PBEsol+DMFT predicts that double perovskite MoFeBa2O6 [Fm-3m] ((110) in-plane biaxial strain of -2.4%, no out-of-plane cell relaxation) has a largest lasting moment of a d shell in the paramagnet of 4.702 μB and a largest instantaneous moment of a d shell of 4.732 μB.
DFT (PBEsol) gives the magnesium zinc silicide MgZnSi [P63/mmc] an elastic constant C33 of 56.54 GPa, an elastic constant C44 of 17.50 GPa, a Poisson's ratio (Hill average) of 0.315, a longitudinal speed of sound in a polycrystal of 5.137 km/s, a transverse speed of sound in a polycrystal of 2.668 km/s and an elastic Debye temperature of 342.3 K.
HSE06 hybrid DFT predicts that the Co-Ga-Al compound Co6GaAl5 [Cmmm] (biaxial ε∥ = +0.5%, (001) plane) has a calculated band gap of 0.00 eV.
SCAN predicts that Au2Ca2AsSb [P3m1] (biaxial ε∥ = +1%, (0001) plane) has a density of states within about 0.2 eV of the Fermi level of 0.082 states/eV per atom.
HSE12s gives the tungsten niobium vanadium carbide WNbV2C3 [R3m] a calculated band gap of 0.00 eV.
DFT (PBEsol) gives the Hf-Pd-Cu compound HfPdCu [I4mm] (biaxial ε∥ = -1%, (110) plane) a volume of 15.4 Å³ per atom.
r2SCAN meta-GGA predicts that the rubidium sodium rhenium oxide RbNa2ReO4 [I-4] has a volume of 16.7 Å³ per atom.
HSE06 hybrid DFT gives Cs2InBiBr6 [Fm-3m] (-2% biaxial strain in the (001) plane) a density of 4.353 g/cm³, a mean distance to the nearest neighbour of 3.117 Å, a shortest distance from Bi to its first shell of neighbours of 2.835 Å, a longest distance from Bi to its first shell of neighbours of 2.868 Å and a strain normal to the (001) plane of 0.566 %.